| crystal | symmetry | case | method | remark | energy of substitution [eV] |
|---|---|---|---|---|---|
| In5AlP4Sb2 | P1 | Sn substituting for In (site 1 of 5), 1 in 20 | r²SCAN+D3(BJ)-ATM | doubtful | 0.90 |
| Sb2S3 | P-1 | bromine dopant on a sulfur site (site 1 of 6), 1 in 24 | PET-OMat-S+D3(BJ) (machine-learned potential) | doubtful: it relaxed to a cell whose proportions differ from the given one's by over 8% | -0.19 |
| Cd3HgZn4S8 | Pm | gold dopant on a zinc site (site 1 of 4), 1 in 8 | r²SCAN+rVV10 | - | 2.91 |
| Y2RhSi2 | C2/m | platinum dopant on a rhodium site, 1 in 6 | DFT-PBEsol | - | -0.29 |
| Cs2RbTiF6 | I4/m | sulfur dopant on a fluorine site (6-fold site), 1 in 18 | DFT (r2SCAN) | doubtful: the run may have ended in a false, metastable or unconverged electronic or spin state | 2.57 |
| CaTiGe2O7 | C2 | nitrogen dopant on an oxygen site (site 2 of 4), 1 in 21 | DFT (LDA) | doubtful: it includes the strain energy of another functional's geometry | 4.75 |
| double perovskite Ba2ScSbO6 | - | sulfur dopant on an oxygen site, 1 in 24 | DFT (r2SCAN) | - | 4.22 |
| L12 TiAl3 | - | sodium dopant on a titanium site, 1 in 8 | TM | - | 2.00 |